Calculated properties

Task: estimate the PBE+D3(BJ) result for an antimony dopant on a tellurium site in Mo2S3Te in No. 187 (substituted fraction x = 1/6).
Answer: calculated HOMO-LUMO gap 0.000 eV

Task: estimate the GGA-PBE result for a neutral hafnium vacancy in hafnium titanate in No. 11 (vs. pure elements, 24 atoms/cell) (remark: doubtful: it includes the strain energy of another functional's geometry).
Answer: ΔEf 12.77 eV